{"compound": "triclinic Cd2P2O7 (cadmium pyrophosphate)", "space_group": "P-1", "method": "HSE", "computed maximum gap around the Fermi energy [eV]": 4.746, "computed E_gap (HOMO-LUMO) [eV]": 4.746}
{"compound": "monoclinic ScIn4AlN6", "space_group": "C2", "system": "neutral antisite Al on the In sublattice (Al_In) (site 4 of 4), supercell size: 36 atoms", "method": "r²SCAN0", "computed maximum gap around the Fermi energy [eV]": 3.031, "computed E_gap (HOMO-LUMO) [eV]": 3.031}